Task: estimate the PET-OMat-S (machine-learned potential) result for CoCu3Ni in Cm, #8.
Answer: bulk elastic modulus 165 GPa

Task: estimate the DFT-r2SCAN result for O on the N site (site 1 of 2) in Al5N4As in Cm, #8 (site fraction 1/12).
Answer: near-Fermi-level density of states (DOS, window half-width ≈ 0.4 eV) 0.062 states/eV per atom

Task: estimate the PET-OMat-S (machine-learned potential) result for CoV2S4 in C2/m, #12.
Answer: G_VRH 71.64 GPa, polycrystalline Young's modulus (Hill) 173.1 GPa, Hill-averaged Poisson ratio 0.208, speed of sound (longitudinal, polycrystalline) 6.391 km/s, v_t (polycrystal) 3.879 km/s and elastic-constant Debye temperature T_D 524.5 K

Q: What does r2SCAN+SOC give for Li4Ga4S4Te3Se in P1, #1 (remark: doubtful: it includes the strain energy of another functional's geometry)?
A: The mixing energy relative to LiGaSTe and LiGaSSe in the Cc structure is 5.080 meV atom⁻¹.